Within PBEsol, Pd3Ni5 in Pm (-1.2% biaxial strain in the (001) plane) is found to have a longest distance from Pd to its first shell of neighbours of 2.807 Å and a strain normal to the (001) plane of 1.106 %.

Within MACE-MPA-0 (machine-learned potential), ScZnAlO₄ in R3m, No. 160 (-1% biaxial strain parallel to (0001)) is found to have a volume of 11 Å³ per atom.

CaSrSn₂Se₆ in Imm2, No. 44 was studied in PBEsol, where its volume equals 27 Å³ per atom.

Within MACE-MPA-0 (machine-learned potential), barium monoferrite (BaFe₂S₄) is found to have a volume of 21 Å³ per atom.

ZrCl₄ in P2/c, No. 13 was studied in LDA (remark: doubtful), where its hole mass (harmonic mean over directions) equals 1.751 m_e.

Within PBEsol, bixbyite In2O3 in Ia-3 is found to have a calculated band gap of 1.0 eV. Experimentally, it has an optical gap of 3.75 eV (undoped).

Within rSCAN, Ga₂AlP₃ in Imm2, No. 44 is found to have a hole mass (harmonic mean over directions) of 0.272 m_e.

Hf₃ZrS₆Se₂ in Pm, No. 6 (+3% biaxial strain parallel to (001)) was studied in optB86b-vdW, where its calculated smallest direct gap equals 0.759 eV.

Ni₄GeSi₃ in P2₁, No. 4 (at p = 2 GPa) was studied in MACE-MPA-0 (machine-learned potential), where its volume equals 12 Å³ per atom.

Within PW91, Mo₆SbSe₈ in R3̄, No. 148 (constrained to the Mo₆SbS₈ lattice) is found to have a density of states within about 0.4 eV of the Fermi level of 0.362 states/eV per atom.

Within B3LYP, Li₁₂Ga₄SO₁₁ in Amm2, No. 38 is found to have a calculated band gap of 3.5 eV.

Within PBEsol, a sheet of Al2SeS (+2% biaxial strain in its plane) is found to have an electron affinity of 4.1 eV.